DFT results

Within DFT-PBEsol, ZrTi2W3N6 (No. 156) is found to have a DOS near E_F (about ±0.4 eV) of 0.390 states/eV per atom.

AuIn (No. 156) (ε_biax = -3% in the (0001) plane, all other strains zero) was studied in DFT-PBE, where its DOS near E_F (about ±0.4 eV) equals 0.330 states/eV per atom, its E_strain equals 12.75 meV/atom and its mean in-plane stress σ_∥ (positive = tensile) equals -3.200 GPa.

Within DFT (LDA), Co4Ge7Si (No. 5) (uniaxial [100] strain of -1.5%) is found to have a DOS near E_F (about ±0.4 eV) of 0.432 states/eV per atom.

Sn8C7Ge (P3m1) was studied in DFT (LDA) (remark: doubtful), where its DOS near E_F (about ±0.4 eV) equals 0.152 states/eV per atom.

Within DFT-PBEsol, CaPbPt6O8 (No. 200) is found to have a DOS near E_F (about ±0.4 eV) of 0.218 states/eV per atom.

Within vdW-DF-cx, Hf3CN2 (No. 69) is found to have a DOS near E_F (about ±0.4 eV) of 0.223 states/eV per atom.

Within DFT-PBEsol, TiTaC2 (No. 166) is found to have a DOS near E_F (about ±0.4 eV) of 0.292 states/eV per atom.

Ni8SiGe3 (No. 187) was studied in DFT-PBE, where its DOS near E_F (about ±0.4 eV) equals 0.564 states/eV per atom.

Within DFT-PBEsol, ZrTa2Nb3N6 (No. 8) is found to have a DOS near E_F (about ±0.4 eV) of 0.274 states/eV per atom.

TaWCN (No. 174) was studied in LDA (VWN), where its DOS near E_F (about ±0.4 eV) equals 0.158 states/eV per atom.

Pt8In2Te (No. 123) (biaxial ε_∥ = -3%, (001) plane) was studied in DFT-PBEsol, where its DOS near E_F (about ±0.4 eV) equals 0.454 states/eV per atom, its E_strain equals 21.42 meV/atom and its mean in-plane stress σ_∥ (positive = tensile) equals -7.192 GPa.

Within DFT-PBEsol, Ba3TaTi2O9 (No. 123) is found to have a DOS near E_F (about ±0.4 eV) of 0.196 states/eV per atom and a maximum site-projected spin moment of 0.001 Bohr magnetons.

Pb3CdSn2S6 (No. 65) was studied in DFT-PBEsol (remark: doubtful: the average over energy may be far from the value at the Fermi level itself, and can even change the other way), where its DOS near E_F (about ±0.4 eV) equals 0.057 states/eV per atom.

B2NP (P3m1) was studied in DFT (LDA), where its DOS near E_F (about ±0.4 eV) equals 0.223 states/eV per atom.

Within DFT-PBEsol, CoNiSi4 (No. 12) (-3.6% strain along [100], no Poisson relaxation) is found to have a DOS near E_F (about ±0.4 eV) of 0.172 states/eV per atom, an E_strain of 18.10 meV/atom and a tension-positive uniaxial stress of -13.16 GPa.

Within DFT-r2SCAN, Zr3TiN2 (No. 6) (biaxial ε_∥ = +2.4%, (010) plane) is found to have a DOS near E_F (about ±0.4 eV) of 0.482 states/eV per atom.

Within DFT-PBEsol, LiCdC12 (No. 191) is found to have a DOS near E_F (about ±0.4 eV) of 0.133 states/eV per atom.

Within GFN1-xTB (tight binding), TaSi3C4 (No. 156) (+3% strain along [11-20], no Poisson relaxation) is found to have a DOS near E_F (about ±0.4 eV) of 0.262 states/eV per atom.

WVS2Se2 (No. 156) was studied in DFT-r2SCAN, where its DOS near E_F (about ±0.4 eV) equals 0.210 states/eV per atom, its spin polarization near E_F equals -31.17 % and its maximum site-projected spin moment equals 0.980 Bohr magnetons.

Within rev-vdW-DF2, CuFeSeTe (No. 25) (biaxial ε_∥ = +1.6%, (001) plane) is found to have a DOS near E_F (about ±0.4 eV) of 0.407 states/eV per atom, a maximum site-projected spin moment of 2.878 Bohr magnetons, an E_strain of 2.070 meV/atom and a mean in-plane stress σ_∥ (positive = tensile) of 1.075 GPa.

perovskite SrVO3 (FM) was studied in PW91, where its DOS near E_F (about ±0.4 eV) equals 0.344 states/eV per atom and its spin polarization near E_F equals 16.70 %.

NbVW2S4Se4 (No. 187) was studied in PBE+D3(BJ), where its DOS near E_F (about ±0.4 eV) equals 0.397 states/eV per atom, its spin polarization near E_F equals -15.64 % and its maximum site-projected spin moment equals 0.720 Bohr magnetons.

RuCo2PtSi8 (P4/mmm) was studied in DFT-PBEsol, where its DOS near E_F (about ±0.4 eV) equals 0.308 states/eV per atom.

Within rSCAN, MoCrB4 (No. 191) (uniaxial [1-100] strain of +2.25%) is found to have a DOS near E_F (about ±0.4 eV) of 0.280 states/eV per atom and a maximum site-projected spin moment of 2.454 Bohr magnetons.